When interstitial silicon in beta-Si3N4 (charge +3, spin 1/2, about Cs symmetry, nucleus: N with 3 Si at 1.76 to 1.80 Å, 2.29 Å from the atom with the most spin) is calculated with PBEsol on HSE06 geometries, the isotropic ¹⁴N hyperfine coupling a is 16.1 MHz, the axial ¹⁴N hyperfine coupling b (A∥ = a + 2b) is 6.28 MHz and the net spin on the atom (in its Voronoi cell) is 0.122 electrons. When antisite nitrogen on the gallium sublattice in wurtzite GaN (#186) (charge +3, spin 1/2, about Cs symmetry, nucleus: N with 3 N at 1.30 to 1.39 Å, part of the defect, 2.92 Å from the atom with the most spin) is calculated with hybrid DFT (HSE06), the isotropic ¹⁴N hyperfine coupling a is 1.56 MHz, the axial ¹⁴N hyperfine coupling b (A∥ = a + 2b) is 0.58 MHz, the quadrupole coupling eQVzz/h of ¹⁴N is -0.47 MHz, the field-gradient asymmetry η is 0.81, the net spin on the atom (in its Voronoi cell) is 0.011 electrons and the net s spin on the atom (in its PAW sphere) is 0.001 electrons.